DFT results

Crystal, Symmetry, System, Functional, Remark, Result
MgGaTlSe2Te2, C2, +4.5% shear strain between [001] and [010], PBEsol, -, lowest zone-center optical phonon frequency (negative if imaginary) 46.97 cm^-1
BiSbAs2, "R3m, No. 160", uniaxial [1-100] strain of -1%, r2SCAN+D3(BJ), -, lowest zone-center optical phonon frequency (negative if imaginary) 45.34 cm^-1
CdI2-type silicon disulfide, -, uniaxial [11-20] strain of -1%, rVV10, -, lowest zone-center optical phonon frequency (negative if imaginary) 220.8 cm^-1
SnNaP, "P6_3mc, No. 186", -, rev-vdW-DF2, -, lowest zone-center optical phonon frequency (negative if imaginary) 36.83 cm^-1
InNaCs2F6, "Fm-3m, No. 225", -, r2SCAN, -, lowest zone-center optical phonon frequency (negative if imaginary) 76.11 cm^-1
Pd5SiAs, "P4/mmm, No. 123", -, r2SCAN, -, lowest zone-center optical phonon frequency (negative if imaginary) 80.25 cm^-1
SnCSi, "Imm2, No. 44", (001)-plane biaxial strain: +1.2%, PBEsol, -, lowest zone-center optical phonon frequency (negative if imaginary) 85.40 cm^-1
CdAg2GeS4, "I-4, No. 82", (001)-plane biaxial strain: +0.75%, r2SCAN, -, lowest zone-center optical phonon frequency (negative if imaginary) 25.57 cm^-1
Sn4CuCo, "P4/mmm, No. 123", -, PET-OMat-S (machine-learned potential), -, lowest zone-center optical phonon frequency (negative if imaginary) 45.79 cm^-1
GeSb2S4, "R-3m, No. 166", -, r2SCAN+rVV10, -, lowest zone-center optical phonon frequency (negative if imaginary) -43.01 cm^-1
AuTa4C2S, "P-6m2, No. 187", -, MACE-MPA-0 (machine-learned potential), doubtful: it relaxed to a cell whose proportions differ from the given one's by over 8%, lowest zone-center optical phonon frequency (negative if imaginary) 30.70 cm^-1
Zn2Cd2SeTe3, "P3m1, No. 156", -, Stillinger-Weber (force field), -, lowest zone-center optical phonon frequency (negative if imaginary) 41.19 cm^-1
ScSbCo2O6, "R3, No. 146", -, PBEsol, not the ground state, lowest zone-center optical phonon frequency (negative if imaginary) 135.6 cm^-1
A15 V3Pb, Pm-3n, -, PET-OMat-S (machine-learned potential), -, lowest zone-center optical phonon frequency (negative if imaginary) 65.95 cm^-1
RuCu2Br6, "R-3, No. 148", -, rVV10, -, lowest zone-center optical phonon frequency (negative if imaginary) 53.04 cm^-1
Zr3LuN4, "Cmmm, No. 65", -, PBEsol, -, lowest zone-center optical phonon frequency (negative if imaginary) 141.0 cm^-1; λep 0.567; average distance an electron travels between collisions at 300 K 6.778 nm